r2SCAN-D4//ωB97X-D3(BJ) predicts that the gas-phase protolysis MoI4 + HCOOH → Mo(HCOO)I3 + HI (remark: the same calculation in ωB97M-V missed its lab check on transition metals' reaction enthalpies) has a H(products) − H(reactants) at 298 K of 28.8 kJ mol⁻¹.
PBE0-D3(BJ)//ωB97X-D3(BJ) gives the homogeneous gas-phase protolytic reaction between GeCl4 and H2O2 producing GeCl3OOH and HCl a H(products) − H(reactants) at 298 K of 35.1 kJ mol⁻¹.
r2SCAN-D4//ωB97X-D3(BJ) gives the gas-phase protonolysis Mo(N(CH3)2)4 + N2H4 → Mo(N(CH3)2)3(NH2NH) + HN(CH3)2 (remark: the same calculation in ωB97M-V missed its lab check on transition metals' reaction enthalpies) a H(products) − H(reactants) at 298 K of 0.6 kJ mol⁻¹.
ωB97M-V//ωB97X-D3(BJ) gives gas-phase protolytic ligand exchange between TiF4 and CH3C(O)OH forming Ti(CH3C(O)O)F3 and HF (remark: this method missed its lab check on transition metals' reaction enthalpies) a H(products) − H(reactants) at 298 K of 24.7 kJ mol⁻¹, a ΔGr at 1 bar and 100 °C of 30.4 kJ mol⁻¹, a ΔGr at 1 bar and 200 °C of 32.3 kJ mol⁻¹, a ΔGr at 1 bar and 300 °C of 34.1 kJ mol⁻¹ and a ΔGr at 1 bar and 400 °C of 35.9 kJ mol⁻¹.
r2SCAN-D4//ωB97X-D3(BJ) gives the gas-phase formation of GaF2I and SiH2FI from GaF3 and SiH2I2 via ligand exchange (remark: not checked against measurements) a H(products) − H(reactants) at 298 K of -105.5 kJ mol⁻¹.
ωB97M-V//ωB97X-D3(BJ) gives the Rh(PF3)4 + CH4 abstraction channel of the gas-phase RhH(PF3)4 + CH3 reaction (remark: this method missed its lab check on transition metals' reaction enthalpies) a H(products) − H(reactants) at 298 K of -120.2 kJ mol⁻¹, a ΔGr at 1 bar and 100 °C of -123.7 kJ mol⁻¹, a ΔGr at 1 bar and 200 °C of -124.2 kJ mol⁻¹, a ΔGr at 1 bar and 300 °C of -124.4 kJ mol⁻¹ and a ΔGr at 1 bar and 400 °C of -124.4 kJ mol⁻¹.
CCSD(T)//ωB97X-D3(BJ) predicts that the gas-phase abstraction BCl3 + GeH3 → BCl2 + GeH3Cl has a H(products) − H(reactants) at 298 K of 85.4 kJ mol⁻¹.
PW6B95-D3(BJ)//ωB97X-D3(BJ) predicts that the ligand-exchange reaction SiH2I2 + Si(CH3)3[N(CH3)2] → SiHI2N(CH3)2 + SiH(CH3)3 in the gas phase (remark: not checked against measurements) has a H(products) − H(reactants) at 298 K of -18.1 kJ mol⁻¹.
CCSD(T)//ωB97X-D3(BJ) gives the gas-phase formation of Al(CH3)F2 and Ga(CH3)2F from AlF3 and Ga(CH3)3 via ligand exchange (remark: not checked against measurements) a H(products) − H(reactants) at 298 K of 43.7 kJ mol⁻¹.
PW6B95-D3(BJ)//ωB97X-D3(BJ) predicts that the gas-phase ligand exchange TiCpCl3 + SiH3N(CH3)2 → Ti(N(CH3)2)CpCl2 + SiH3Cl (remark: not checked against measurements) has a H(products) − H(reactants) at 298 K of 0.8 kJ mol⁻¹.
r2SCAN-D4//ωB97X-D3(BJ) gives gas-phase NH3 activation by CoH(PF3)3 through oxidative addition to yield CoH2(NH2)(PF3)3 (remark: the same calculation in ωB97M-V missed its lab check on transition metals' reaction enthalpies; a species has a lower, rearranged form; the path may end in a higher isomer of the product; a species is a high-lying quintet, not what would really form) a H(products) − H(reactants) at 298 K of 294.8 kJ mol⁻¹.
CCSD(T)//ωB97X-D3(BJ) predicts that the homogeneous gas-phase protolytic reaction between Rh(CH2CHCH2)(CO)2 and HBr producing RhBr(CO)2 and CH3CHCH2 (remark: the same calculation in ωB97M-V missed its lab check on transition metals' reaction enthalpies) has a H(products) − H(reactants) at 298 K of 18.6 kJ mol⁻¹.
CCSD(T)//ωB97X-D3(BJ) gives RhCl3 + SiHCl3 → Rh(SiCl3)Cl2 + HCl (silylation, gas phase) (remark: not checked against measurements; a ground state's spin is unsure) a H(products) − H(reactants) at 298 K of -88.1 kJ mol⁻¹.
r2SCAN-D4//ωB97X-D3(BJ) gives gas-phase HCl activation by Mo(C6H6)(CO)2 through oxidative addition to yield MoH(C6H6)Cl(CO)2 (remark: the same calculation in ωB97M-V missed its lab check on transition metals' reaction enthalpies; the path may end in a higher isomer of the product) a H(products) − H(reactants) at 298 K of -153.3 kJ mol⁻¹.
CCSD(T)//ωB97X-D3(BJ) predicts that the gas-phase formation of NbClI4 and BCl2I from NbI5 and BCl3 via ligand exchange (remark: not checked against measurements) has a H(products) − H(reactants) at 298 K of 22.6 kJ mol⁻¹.
PBE0-D3(BJ)//ωB97X-D3(BJ) predicts that O + Si(OCH3)4 → OH + Si(OCH2)(OCH3)3 (abstraction, gas phase) has a H(products) − H(reactants) at 298 K of -32.4 kJ mol⁻¹.